Calculated properties

* electron-attachment-induced fragmentation of vapor-phase ScH$_{3}$ into ScH$_{2}$⁻ and neutral H: ωB97M-V//ωB97X-D3(BJ) (remark: not checked against measurements; spin-contaminated) thermochemical threshold at 0 K 2.34 eV
* the gas-phase dissociative ionization e⁻ + Al(OMe) → Al⁺ + OCH3 + 2 e⁻: CCSD(T)//ωB97X-D3(BJ) (remark: not checked against measurements) thermochemical threshold at 0 K 11.06 eV
* gas-phase dissociative ionization e⁻ + Mo(NtBu)Br2 → Mo(NtBu)Br + Br⁺ + 2 e⁻: r2SCAN-D4//ωB97X-D3(BJ) (remark: not checked against measurements) thermochemical threshold at 0 K 15.51 eV
* ion-pair production in the gas phase (e + WCl$_{4}$ → WCl$_{3}$⁺ + Cl⁻ + e): CCSD(T)//ωB97X-D3(BJ) (remark: not checked against measurements; a ground state's spin is unsure) thermochemical threshold at 0 K 8.47 eV
* gas-phase ion-pair formation e⁻ + TiF4(NHMe2) → TiF4⁻ + HNMe2⁺ + e⁻: ωB97M-V//ωB97X-D3(BJ) (remark: not checked against measurements) thermochemical threshold at 0 K 7.38 eV
* gas-phase dissociative ionization e⁻ + SiMe2 → SiMe⁺ + CH3 + 2 e⁻: r2SCAN-D4//ωB97X-D3(BJ) (remark: not checked against measurements) thermochemical threshold at 0 K 10.08 eV
* the gas-phase dissociative electron attachment e⁻ + AsH(OMe) → As(OMe) + H⁻: PBE0-D3(BJ)//ωB97X-D3(BJ) (remark: not checked against measurements) thermochemical threshold at 0 K 2.20 eV
* the gas-phase dissociative ionization e⁻ + Mo(NtBu)2F2 → Mo(NtBu)F2⁺ + NtBu + 2 e⁻: r2SCAN-D4//ωB97X-D3(BJ) (remark: not checked against measurements; the double hybrid and the other functionals disagree) thermochemical threshold at 0 K 12.25 eV
* gas-phase dissociative ionization e⁻ + AlMe2(iPr) → AlMe2 + iPr⁺ + 2 e⁻: B2GP-PLYP-D3(BJ)//ωB97X-D3(BJ) (remark: not checked against measurements) thermochemical threshold at 0 K 10.33 eV
* dissociative electron ionisation of an isolated InCl(NH$_{2}$)$_{2}$ molecule giving neutral In(NH$_{2}$)$_{2}$, Cl⁺ and 2 outgoing electrons: PBE0-D3(BJ)//ωB97X-D3(BJ) (remark: not checked against measurements) thermochemical threshold at 0 K 16.95 eV
* BCl$_{2}$⁻ + PH$_{3}$ channel of dissociative attachment to BCl$_{2}$(PH$_{3}$) in the gas phase: CCSD(T)//ωB97X-D3(BJ) (remark: not checked against measurements) thermochemical threshold at 0 K -0.64 eV
* gas-phase dissociative ionization e⁻ + MoCpH(CO) → MoH(CO)⁺ + Cp + 2 e⁻: r2SCAN-D4//ωB97X-D3(BJ) (remark: not checked against measurements) thermochemical threshold at 0 K 11.02 eV
* the gas-phase dissociative ionization e⁻ + SbH2(OiPr) → SbH(OiPr) + H⁺ + 2 e⁻: r2SCAN-D4//ωB97X-D3(BJ) (remark: not checked against measurements) thermochemical threshold at 0 K 16.23 eV
* dissociative electron ionisation of isolated MoH$_{2}$F to MoH$_{2}$⁺ + F + 2e⁻ (cation rearranged): r2SCAN-D4//ωB97X-D3(BJ) (remark: not checked against measurements) thermochemical threshold at 0 K 12.57 eV
* dissociative attachment process e + CHBrI → I⁻ + CHBr in the gas phase: PBE0-D3(BJ)//ωB97X-D3(BJ) (remark: not checked against measurements; a ground state's spin is unsure) thermochemical threshold at 0 K -0.28 eV
* the gas-phase ion-pair formation e⁻ + Hf(CH2Ph)Cl3 → HfCl3⁻ + CH2Ph⁺ + e⁻: ωB97M-V//ωB97X-D3(BJ) (remark: not checked against measurements) thermochemical threshold at 0 K 8.88 eV
* gas-phase dissociative ionization e⁻ + Ru(allyl)Br(CO)3 → Ru(allyl)Br(CO)2 + CO⁺ + 2 e⁻: PBE0-D3(BJ)//ωB97X-D3(BJ) (remark: not checked against measurements) thermochemical threshold at 0 K 15.55 eV
* gas-phase dissociative electron attachment e⁻ + MoCpCl(CO) → MoCp(CO) + Cl⁻: PBE0-D3(BJ)//ωB97X-D3(BJ) (remark: not checked against measurements; a ground state's spin is unsure) thermochemical threshold at 0 K 0.97 eV
* the gas-phase ion-pair formation e⁻ + GaCl2(OSiMe3) → GaCl(OSiMe3)⁺ (rearranged) + Cl⁻ + e⁻: ωB97M-V//ωB97X-D3(BJ) (remark: not checked against measurements) thermochemical threshold at 0 K 6.62 eV
* dissociative electron ionisation of an isolated TeF$_{3}$ molecule giving neutral TeF$_{2}$, F⁺ and 2 outgoing electrons: ωB97M-V//ωB97X-D3(BJ) (remark: not checked against measurements) thermochemical threshold at 0 K 20.65 eV
* gas-phase EI fragmentation HfCl$_{3}$(OSiH$_{3}$) + e⁻ → [SiH$_{3}$O]⁺ (rearrangement ion) + HfCl$_{3}$ + 2e⁻: PBE0-D3(BJ)//ωB97X-D3(BJ) (remark: not checked against measurements) thermochemical threshold at 0 K 12.21 eV
* gas-phase dissociative ionization e⁻ + IrCp(CO)(CNMe) → IrCp(CNMe) + CO⁺ + 2 e⁻, CNMe: methyl isocyanide: PBE0-D3(BJ)//ωB97X-D3(BJ) (remark: not checked against measurements; a ground state's spin is unsure) thermochemical threshold at 0 K 17.11 eV
* electron-attachment-induced fragmentation of vapor-phase IrH$_{2}$F$_{2}$ into IrH$_{2}$F⁻ and neutral F: r2SCAN-D4//ωB97X-D3(BJ) (remark: not checked against measurements) thermochemical threshold at 0 K 2.09 eV
* Cl⁻ + ZnCl·py channel in gas-phase DEA to the pyridine adduct ZnCl$_{2}$·py, py: pyridine: ωB97M-V//ωB97X-D3(BJ) (remark: not checked against measurements) thermochemical threshold at 0 K 1.20 eV
* gas-phase DI channel e⁻ + SOF$_{4}$ → 2e⁻ + SOF$_{3}$⁺ + F: PBE0-D3(BJ)//ωB97X-D3(BJ) (remark: not checked against measurements) thermochemical threshold at 0 K 12.31 eV
* dissociative attachment process e + CHF$_{2}$CHF$_{2}$ → F⁻ + CHF$_{2}$CHF in the gas phase, parent molecule: 1,1,2,2-tetrafluoroethane: CCSD(T)//ωB97X-D3(BJ) (remark: not checked against measurements) thermochemical threshold at 0 K 1.75 eV
* ion-pair production in the gas phase (e + SiClI → SiI⁺ + Cl⁻ + e): B2GP-PLYP-D3(BJ)//ωB97X-D3(BJ) (remark: not checked against measurements) thermochemical threshold at 0 K 7.88 eV
* dissociative (e,2e) ionization of gas-phase Zn(OH) to Zn⁺ and neutral OH: PBE0-D3(BJ)//ωB97X-D3(BJ) (remark: not checked against measurements) thermochemical threshold at 0 K 11.07 eV
* the gas-phase dissociative ionization e⁻ + TaCl4(dmae) → TaCl3(dmae) + Cl⁺ + 2 e⁻, dmae: 2-dimethylaminoethoxo: B2GP-PLYP-D3(BJ)//ωB97X-D3(BJ) (remark: not checked against measurements) thermochemical threshold at 0 K 16.92 eV
* the gas-phase dissociative ionization e⁻ + SiH3(hmds) → SiH3 + hmds⁺ (rearranged) + 2 e⁻, hmds: bis(trimethylsilyl)amido: r2SCAN-D4//ωB97X-D3(BJ) (remark: not checked against measurements) thermochemical threshold at 0 K 9.99 eV
* gas-phase dissociative electron attachment e⁻ + Mo(CO)2(PMe3) → Mo(CO)2⁻ + PMe3: PBE0-D3(BJ)//ωB97X-D3(BJ) (remark: not checked against measurements) thermochemical threshold at 0 K 1.24 eV
* the gas-phase ion-pair formation e⁻ + CHF2OCH3 → CH3OCF2⁺ + H⁻ + e⁻, parent molecule: difluoromethyl methyl ether: r2SCAN-D4//ωB97X-D3(BJ) (remark: not checked against measurements) thermochemical threshold at 0 K 10.77 eV